Computed values

GeHBr3 [P6_3, no. 173]; MACE-MPA-0+D3(BJ) (machine-learned potential); mean atomic volume 30.6 Å3/atom
NbRh2 [Fd-3m, no. 227]; HSE06; mean atomic volume 15.2 Å3/atom
InGa2 [I4/mmm, no. 139]; OFR2; mean atomic volume 20.4 Å3/atom
Pd3Cu2 [R-3m, no. 166]; SevenNet-l3i5 (machine-learned potential); elastic tensor component C44 47.95 GPa; VRH Poisson's ratio 0.356; longitudinal wave speed c_L in a polycrystal 4.839 km s⁻¹; shear sound speed (polycrystalline) 2.288 km s⁻¹; θ_D from elastic constants 316.9 K
LiZrPdAl [P-43m, no. 215]; r²SCAN; calculated density 5.970 g/cc; ⟨d_NN⟩ 2.742 angstrom; a-axis length 6.363 angstrom
Ti3GaN2 [P6_3/mmc, no. 194]; MACE-MPA-0 (machine-learned potential); ΔH_f -1.40 eV per atom
Ag4SiCSe6 [Pm, no. 6]; WC; average DOS within approximately ±0.4 eV of the Fermi level 0.120 states/eV per atom
Cs2RuCl5Br [I4mm, no. 107]; r²SCAN; average DOS within approximately ±0.2 eV of the Fermi level 0.552 states/eV per atom; spin polarization near E_F -100 %; largest atomic spin magnetic moment 1.507 Bohr magnetons
In3GaAs4 [Amm2, no. 38], +4.5% (001) biaxial strain; HSE06; mean atomic volume 29.9 Å3/atom
Ta9Ir [C2/m, no. 12], [010] axis strained uniaxially by -2%; SevenNet-l3i5 (machine-learned potential); strain energy per atom 2.357 meV atom⁻¹; uniaxial normal stress (compression negative) -2.109 GPa
Ge2S3H2 [R-3, no. 148], -1.5% (0001) biaxial strain; HSE06+D3; out-of-plane strain normal to (0001) 1.174 %
Y2Co6Al3B [P-6m2, no. 187]; r²SCAN; calculated density 6.267 g/cc; ⟨d_NN⟩ 2.349 angstrom; a-axis length 5.191 angstrom; cell length c 7.076 angstrom; ⟨d_NN⟩ (Co site, 8-fold coordination) 2.458 angstrom
PdNiSn2 [P4mm, no. 99]; HSE06; average DOS within approximately ±0.2 eV of the Fermi level 0.245 states/eV per atom; average band velocity magnitude at E_F 8.992 10⁵ m/s
Cd3Hg2S3Te2 [I-4m2], -1.2% uniaxial strain along [001]; r²SCAN; calculated smallest valence-to-conduction band gap at the same k-point 0.283 eV
TiV5 [Cmmm, no. 65]; MACE-MPA-0 (machine-learned potential); mean atomic volume 13.9 Å3/atom
Mn16SnGe [C2/m, no. 12], [010] axis strained uniaxially by +1.2%; r²SCAN; longest center-to-vertex distance in the Ge coordination polyhedron 2.640 angstrom; average transverse strain -0.394 %